According to PBEsol, Co2AlSi(110) (space group P4/mmm) (15.2 Å film) has a mean nearest-neighbour distance of 2.348 Å, a slab thickness d between the centres of the outermost atoms of 13.66 Å and a smallest interatomic separation of 2.241 Å.

According to HSE06+D3, a sheet of ScSb3Se4Te2 (space group Pm) (2 layers) has a mean nearest-neighbour distance of 2.763 Å, an out-of-plane distance between the outermost atoms of 16.89 Å and a mean interlayer spacing ⟨d⟩ of 10.02 Å.